BaNiAs2 (space group Cmcm) | r²SCAN | unscreened plasma energy of free electrons 3.18 eV | least unscreened plasma energy over polarisations 1.99 eV | lowest plasmon 13.02 eV | plasmonic quality −ε1/ε2 at 633 nm 0.12 | sunlight absorbed by an opaque piece 48 % | daylight through a 10 nm film 39 %